Simulation summary

Calculations on I-substituted In₂O₃ (Ia-3, 2.08% of O atoms replaced, dopant density 9.5×10²⁰ cm⁻³) (neutral dopants in a periodic supercell, undoped r2SCAN lattice parameters, without SOC) with TASK on r2SCAN geometries (remark: not checked against measurements) yield a theoretical mean energy of the lowest impurity band in the gap above the valence band edge of 0.15 eV, a theoretical minimum energy of the lowest impurity band in the band gap, measured from the valence band maximum of 0.12 eV, a theoretical top of the lowest impurity-derived gap band above E_v of 0.19 eV, a lowest in-gap IB filling of 100 %, an I contribution to the lowest impurity band within the band gap of 20 % and a share on I's neighbours of the lowest impurity band in the gap of 4 %.